Q: What does harmonic transition-state theory on r2SCAN+rVV10//rev-vdW-DF2 give for HCOOH(ads) → COOH(ads) + H(ads) on Mo(110) at a N(CH<sub>3</sub>)<sub>2</sub> precoverage of 2.7 nm⁻² (1.12 nm² cell) (remark: the same calculation in rev-vdW-DF2 missed its lab check on clean surfaces' barriers)?
A: The lg(k<sub>fwd</sub>/s⁻¹) at 200 °C is 11.4, the lg(k<sub>fwd</sub>/s⁻¹) at 300 °C is 11.7, the lg(k<sub>fwd</sub>/s⁻¹) at 400 °C is 12.0 and the log10 of the reverse rate constant in s⁻¹ at 300 °C, per site at unit coverages is 3.6.

Task: estimate the RPBE//r2SCAN+rVV10 result for the reaction C2H5* + H* → C2H6(g) (recombinative desorption) at two bonded surface atoms (Ga-C2H5 and P-H) on (110) face of GaP, otherwise bare (1.25 nm² cell) (remark: r2SCAN+rVV10 missed its lab check on barriers; a higher saddle may lie on the way).
Answer: barrier height ΔE‡ 1.72 eV and back-reaction barrier from the surface-bound products 2.00 eV

Q: What does DFT (r2SCAN) give for an O atom (bonded to 2 In and 1 Ga; 3.86 Å from the defect) at an O vacancy (charge +2; the missing O was bonded to 1 In and 2 Ga; nearest metals Ga at 1.9 Å, Ga at 2.1 Å, In at 2.1 Å, In at 3.3 Å and Ga at 3.5 Å) in amorphous InGaZnO_x (In/Ga/Zn molar ratio 3/2/1) (remark: such values missed their lab check; a learned potential made the glass; includes a lasting rearrangement of the glass; the sign means little, as η is near 1)?
A: The NQCC C_Q for ¹⁷O is 5.55 MHz and the η (EFG) is 0.98.

Task: estimate the HSE06 (partly with r2SCAN force constants) + T-matrix and Boltzmann transport result for germanium substituting for zinc in zinc-blende ZnSe (neutral, 1e20 defects/cm³) (remark: the same calculation in r2SCAN missed its lab check; from a small supercell, whose images affect the defect strongly).
Answer: average phonon-defect scattering rate at 0.5 THz 0.84 ns⁻¹, average phonon-defect scattering rate at 1 THz 78 ns⁻¹, average phonon-defect scattering rate at 1.5 THz 80 ns⁻¹, average phonon-defect scattering rate at 2 THz 47 ns⁻¹ and average phonon-defect scattering rate at 3 THz 27 ns⁻¹